Li4Al3Te6I [R3] by r2SCAN -> net moment 0.00 μB per atom
Ga3LiMg6 [P63mc] by PBEsol -> net moment 0.00 μB per atom
Cs2SiTe6Zn3 [C2/c] by r²SCAN+rVV10 -> net moment 0.00 μB per atom
Se2Te2Y3 [C2/m] by r²SCAN+rVV10 -> net moment 0.00 μB per atom